- clean copper (111) surface, ordered monolayer of the carboxylic acid C7HF5O2 (R-COOH → RCOO* + ½ H2, R = pentafluorophenyl): BEEF-vdW on rev-vdW-DF2 geometries (remark: not checked against measurements; a small difference, which magnifies errors) ΔE per added molecule (2.60 → 3.04 molecules/nm², ΔE < 0 favorable) -1.1 eV, ΔE per added molecule (3.04 → 3.64 molecules/nm², ΔE < 0 favorable) -1.4 eV
- clean tungsten (110) surface, ordered monolayer of the carboxylic acid C13H26O2 (R-COOH → RCOO* + ½ H2, R = dodecyl): rev-vdW-DF2 (remark: not checked against measurements; a small difference, which magnifies errors) ΔE per added molecule (4.04 → 4.72 molecules/nm², ΔE < 0 favorable) -3.4 eV
- pristine Mo(110), inhibitor layer of pyrrole (bound by pyrrole → C4H4N* + ½ H2), simulation cell cross-section 1.54 nm²: rev-vdW-DF2//r2SCAN+rVV10 (remark: r2SCAN+rVV10 missed its lab check on layers' densities and losses; the full layer is unfavourable at 200 °C and 100 Pa) reaction energy per newly adsorbed molecule as the surface density rises from 3.9 to 4.6 molecules/nm² 0.00 eV, reaction energy per newly adsorbed molecule as the surface density rises from 4.6 to 5.2 molecules/nm² 0.64 eV